First-principles data

| formula | space group | theory | remark | result | observed |
|---|---|---|---|---|---|
| Pd₄Cu₃ | R3̄m, rhombohedral | r²SCAN | - | average Pd Bader charge -0.16 e; average Cu Bader charge 0.22 e | - |
| ordered Sr₀.₅Ca₀.₅Ge₂ | F4̄3m, cubic | r²SCAN | - | splitting of the top two valence bands 0.44 eV | - |
| Ba2In2Bi3 | C2/m | r2SCAN+rVV10 | - | volume 37.4 Å³/atom | - |
| NdOs4As12 | Im-3 | r²SCAN | - | absorption cross section per unit volume of a small sphere in water from 400 to 700 nm 6.4 μm²/μm³; absorption cross section per unit volume of a small sphere in water from 700 to 1350 nm 1.9 μm²/μm³ | - |
| Ca₃Th₂PuAs₆ | C2/m, monoclinic | r2SCAN+rVV10 | - | electron effective mass 7.80 mₑ | - |
| RaSr₃Pd₂O₄F₄ | P4mm, tetragonal | r²SCAN | - | net spin moment 0.01 μB per atom | - |
| Au₈Zn | Immm, orthorhombic | r²SCAN | - | interband contribution to ε_2 at 3 eV 8.8; interband contribution to ε_2 at 5 eV 4.5 | - |
| Y₄CPS₂ | P2/m, monoclinic | r²SCAN | - | occupied S 3p band centre relative to E_F -4.75 eV | - |
| NaH3Se2O6 | P21/c | r²SCAN | - | n(H 1s) per atom summed over filled states 0.4; band center ε_1s − E_VBM of occupied H states -6.85 eV; n(Se 4p) per atom summed over filled states 2.2; band center ε_4p − E_VBM of occupied Se states -4.58 eV; n(O 2p) per atom summed over filled states 4.9; band center ε_2p − E_VBM of occupied O states -2.70 eV | - |
| C6H17GeN3S3 | P-1 | r2SCAN+rVV10 | - | nearest-neighbour N–H distance 1.04 angstrom; nearest-neighbour H–C distance 1.09 angstrom; nearest-neighbour N–C distance 1.46 angstrom; nearest-neighbour Ge–S distance 2.17 angstrom | - |
| Cs₂Pb₂Se₃ | C2/c, monoclinic | r2SCAN+rVV10 | - | volume 36.4 Å³/atom | - |
| NaTl₃(SeO₃)₂ | P3̄m1, trigonal | r²SCAN | - | formation enthalpy -1.06 eV atom⁻¹ | - |
| Ac₃AuO₆ | P2/m, monoclinic | r²SCAN | - | C11 182 GPa; C12 88.6 GPa; C13 89.8 GPa; C22 248 GPa; C23 58.3 GPa; C33 160 GPa | - |
| Li₄FeHfO₆ | C2, monoclinic | r2SCAN+U | - | electron effective mass for density of states calculations 4.8 mₑ; CB effective density of states at 300 K 2.6e+20 cm^-3; energy distance to the next-lowest conduction band with the same spin orientation 1.47 eV; m_h 2.5 mₑ; hole DOS mass m_dh 3.9 mₑ; valence-band effective DOS at 300 K 2e+20 cm^-3 | - |
| Sc5AgZn4 | P4/mmm | r²SCAN | metallic, and in good metals electrons carry most of the heat | K/μ 1.74; longitudinal sound velocity 5.30 km/s; transverse acoustic velocity 3.03 km/s; average elastic wave velocity v_m 3.36 km/s; θ_D 377 K; amorphous limit of the lattice thermal conductivity 0.89 W/m-K | - |
| YRuGa₅ | P4/mmm, tetragonal | r²SCAN | - | absorption cross section per unit volume of a small sphere in water from 400 to 700 nm 14 μm²/μm³; absorption cross section per unit volume of a small sphere in water from 700 to 1350 nm 5.6 μm²/μm³ | - |
| Na₂TcF₆ | P3̄m1, trigonal | r²SCAN | - | unsigned quadrupole coupling constant (QCC) of Tc 7.39 MHz; max. NQR freq. (Tc) 1.23 MHz; zz component of the F electric-field-gradient tensor in its principal axis system 10.4 ×10²¹ V/m²; F quadrupolar asymmetry parameter η_Q 0.17 | - |
| LaPtAl2 | Cmcm | r²SCAN | - | modulus of rigidity (G) 46.2 GPa; Young's modulus 118 GPa; negative ratio of transverse to axial strain 0.28; density 7.53 g/cm³; modulus of hydrostatic compression 88.0 GPa; universal anisotropy factor A_U 0.60 | - |
| ScCo5Ga7 | Imm2 | r²SCAN | - | net spin moment 0.48 μB per atom | - |
| NiCu2P | R3m | r²SCAN | - | average QTAIM atomic volume of Ni 11.0 Å³; average QTAIM atomic volume of Cu 11.3 Å³; average QTAIM atomic volume of P 14.6 Å³ | - |
| La2Ru3IrGe4 | P-4m2 | r²SCAN | - | zz component of the La electric-field-gradient tensor in its principal axis system -15.5 ×10²¹ V/m²; La quadrupolar asymmetry parameter η_Q 0.08; unsigned quadrupole coupling constant (QCC) of La 77.3 MHz; max. NQR freq. (La) 16.5 MHz | - |
| SrCoRuO₅ | C2/c, monoclinic | r2SCAN+U | elastically unstable | C44 -2.3 GPa; C55 74.4 GPa; C66 21.5 GPa; C15 54.4 GPa; C25 12.5 GPa; C35 -8.5 GPa | - |
| Hf7As4 | C2/m | r²SCAN | - | bulk modulus K 145 GPa | - |
| Zr₃Ni₄Si₄ | Immm, orthorhombic | r²SCAN | - | average interband ε₂ between 800 and 2500 nm 33 | - |
| EuMnSbF | P4/nmm, tetragonal | HSE06 | - | computed bandgap energy 1.28 eV | - |
| Ba3CaSb2O6 | P-3m1 | r²SCAN | - | nearest-neighbour Sb–O distance 2.00 angstrom; nearest-neighbour Ca–O distance 2.28 angstrom; nearest-neighbour Ba–O distance 2.85 angstrom | - |
| Ba₂Ag₂USe₅ | C2/m, monoclinic | r2SCAN+rVV10 | - | formation enthalpy -1.52 eV atom⁻¹ | - |
| KLiScBr5 | C2/c | r2SCAN+rVV10 | - | formation enthalpy -1.88 eV atom⁻¹ | - |
| Zr₂IrCu | P2₁/m, monoclinic | r²SCAN | - | interband contribution to ε_2 at 3 eV 15; interband contribution to ε_2 at 5 eV 11 | - |
| manganese(II) nitride (Mn₃N₂) | R3̄c, rhombohedral | r²SCAN | - | formation enthalpy -0.47 eV atom⁻¹ | Mn3N2 (I4/mmm): formation enthalpy -191.63 kJ/mol (298 K) |
| La₂PuTaN₅ | Cmc2₁, orthorhombic | r²SCAN | - | energy above the convex hull 22 meV per atom; cohesive energy E_c 6.31 eV atom⁻¹; density 9.25 g/cm³; spin-orbit-corrected formation energy per atom -1.553 eV atom⁻¹ | - |
| indium sulfoiodide (InSI) | P2₁/c, monoclinic | r2SCAN+rVV10 | - | energy above the convex hull 25 meV per atom; cohesive energy E_c 3.07 eV atom⁻¹; density 4.74 g/cm³; spin-orbit-corrected formation energy per atom -0.671 eV atom⁻¹ | InSI (tetragonal): density 4.11 g/cm³ (experimental density, not X-ray) |